[detailed balance with unit sticking on r2SCAN+rVV10//rev-vdW-DF2] SiI4 adsorbed on Si-terminated CoSi2(111) (remark: the same calculation in rev-vdW-DF2 missed its lab check on binding energies): log10 of the desorption rate constant in s⁻¹ (200 °C) = 10.2, log10 of the desorption rate constant in s⁻¹ (300 °C) = 11.3, log10 of the desorption rate constant in s⁻¹ (400 °C) = 12.0
[detailed balance with unit sticking on optB88-vdW//rev-vdW-DF2] CH3CH(CH3)OH/TiSi2(021) adsorption system (C49 phase, Si outermost layer, axes ordered a < c < b) (remark: the same calculation in rev-vdW-DF2 missed its lab check on binding energies): log10 of the desorption rate constant in s⁻¹ (200 °C) = 9.8, log10 of the desorption rate constant in s⁻¹ (300 °C) = 10.9, log10 of the desorption rate constant in s⁻¹ (400 °C) = 11.6
[detailed balance with unit sticking on optB88-vdW//rev-vdW-DF2] CF3CHO_ads on ruthenium (0001) (remark: the same calculation in rev-vdW-DF2 missed its lab check on binding energies): log10 of the desorption rate constant in s⁻¹ (200 °C) = 1.7, log10 of the desorption rate constant in s⁻¹ (300 °C) = 4.5, log10 of the desorption rate constant in s⁻¹ (400 °C) = 6.5
[detailed balance with unit sticking on r2SCAN+rVV10//rev-vdW-DF2] CH3CCC(CH3)O surface species on a RuAl(100) slab with aluminum termination (remark: the same calculation in rev-vdW-DF2 missed its lab check on binding energies): log10 of the desorption rate constant in s⁻¹ (200 °C) = -11.3, log10 of the desorption rate constant in s⁻¹ (300 °C) = -6.0, log10 of the desorption rate constant in s⁻¹ (400 °C) = -2.3
[detailed balance with unit sticking on rev-vdW-DF2] I2/γ-TiAl(110) (Al-terminated) (remark: this method missed its lab check on binding energies): log10 of the desorption rate constant in s⁻¹ (200 °C) = 2.3, log10 of the desorption rate constant in s⁻¹ (300 °C) = 4.5, log10 of the desorption rate constant in s⁻¹ (400 °C) = 6.0
[detailed balance with unit sticking on rev-vdW-DF2] HCHO adsorbed on NiAl(110) exposing both Al and Ni atoms (remark: this method missed its lab check on binding energies): log10 of the desorption rate constant in s⁻¹ (200 °C) = 5.3, log10 of the desorption rate constant in s⁻¹ (300 °C) = 7.3, log10 of the desorption rate constant in s⁻¹ (400 °C) = 8.8
[detailed balance with unit sticking on rev-vdW-DF2] CH3Cl adsorbed on Si-terminated ZrSi2(021) (axes c < a < b) (remark: this method missed its lab check on binding energies): log10 of the desorption rate constant in s⁻¹ (200 °C) = 11.0, log10 of the desorption rate constant in s⁻¹ (300 °C) = 11.6, log10 of the desorption rate constant in s⁻¹ (400 °C) = 12.1
[detailed balance with unit sticking on rev-vdW-DF2] CH2NH adsorbed on Ru/Si-terminated CsCl-type RuSi(110) (remark: this method missed its lab check on binding energies): log10 of the desorption rate constant in s⁻¹ (200 °C) = 5.4, log10 of the desorption rate constant in s⁻¹ (300 °C) = 7.6, log10 of the desorption rate constant in s⁻¹ (400 °C) = 9.1
[detailed balance with unit sticking on optB88-vdW//rev-vdW-DF2] CH3Cl adsorbed on Sc/Si-terminated ScSi(010) (axes c < a < b) (remark: the same calculation in rev-vdW-DF2 missed its lab check on binding energies; the program warned about an electronic state): log10 of the desorption rate constant in s⁻¹ (200 °C) = 8.2, log10 of the desorption rate constant in s⁻¹ (300 °C) = 9.3, log10 of the desorption rate constant in s⁻¹ (400 °C) = 10.0
[detailed balance with unit sticking on rev-vdW-DF2] CO2(ads) on Si-terminated MoSi2(112), tetragonal phase (remark: this method missed its lab check on binding energies): log10 of the desorption rate constant in s⁻¹ (200 °C) = 7.9, log10 of the desorption rate constant in s⁻¹ (300 °C) = 9.4, log10 of the desorption rate constant in s⁻¹ (400 °C) = 10.4
[detailed balance with unit sticking on r2SCAN+rVV10//rev-vdW-DF2] HBr(ads) on Si-terminated WSi2(112), tetragonal phase (remark: the same calculation in rev-vdW-DF2 missed its lab check on binding energies): log10 of the desorption rate constant in s⁻¹ (200 °C) = 11.4, log10 of the desorption rate constant in s⁻¹ (300 °C) = 11.8, log10 of the desorption rate constant in s⁻¹ (400 °C) = 12.1
[detailed balance with unit sticking on RPBE//rev-vdW-DF2] WF3_ads on tungsten (110) (remark: the same calculation in rev-vdW-DF2 missed its lab check on binding energies): log10 of the desorption rate constant in s⁻¹ (200 °C) = -25.9, log10 of the desorption rate constant in s⁻¹ (300 °C) = -18.2, log10 of the desorption rate constant in s⁻¹ (400 °C) = -12.9